First-principles data

transition-state theory on optB88-vdW//r2SCAN+rVV10 gives the reaction RuCp2 → C10H9Ru* + H* (by C-H scission; RuCp2 = bis(cyclopentadienyl)ruthenium) on bare Ru(0001) (1.01 nm² cell, gas at 10 Pa) (remark: r2SCAN+rVV10 missed its lab check on sticking probabilities; a higher saddle may lie on the way; crowded by its periodic images; the adsorbed molecule has a nearly broken bond) an Arrhenius activation energy Ea with the adsorbed state as initial state, T = 250 °C of 0.53 eV and a log10 k_fwd (k_fwd in s⁻¹, adsorbed reactant) at 250 °C of 7.4.
ωB97X-D3(BJ) gives gaseous Mo(C4H6)(CO)2⁻ (doublet, anion of: (butadiene)dicarbonylmolybdenum) a min. Hirshfeld spin pop., single carbonyl ligand of 0.00 and a highest spin population of a single coordinated CO from Hirshfeld analysis of 0.38.
r2SCAN ΔSCF gives an O atom (neighbours Ga at 1.83 Å (which has 4 O), Zn at 1.94 Å (4 O), Zn at 2.02 Å (4 O); 3.4 Å from the defect) at an O vacancy (charge 0; the missing O was bonded to 1 Ga and 3 Zn; nearest metals Ga at 1.6 Å, Zn at 1.8 Å, Zn at 2.5 Å, Zn at 2.7 Å and Ga at 3.6 Å) in a-GaZnO (Ga:Zn = 1:1) (remark: not checked against measurements; a learned potential made the glass) an oxygen 1s core-level binding energy minus its mean value in the film without defects of -1.11 eV.
HSE06 on r2SCAN geometries gives a Zn atom (bonded to 4 O; 3.03 Å from the defect) (the lower in coupling of 2 such) at interstitial H (charge -1; as H on metal; nearest metals Ga at 1.6 Å, Zn at 2.6 Å, Zn at 2.9 Å, Zn at 3.0 Å and Zn at 3.0 Å) in amorphous In-Ga-Zn oxide (In:Ga:Zn = 1:1:4) (remark: such values missed their lab check; a learned potential made the glass; usually not the lowest form at this charge) a C_Q (e²qQ/h) of ⁶⁷Zn of -19.1 MHz.